crystal; symmetry; theory; reflectance (450 nm) [%]; reflectance (550 nm) [%]; reflectance (633 nm) [%]; reflectance (650 nm) [%]
tetragonal Ba2Ga4PdZn3; P-4m2; DFT-r2SCAN; 52; 57; 62; 63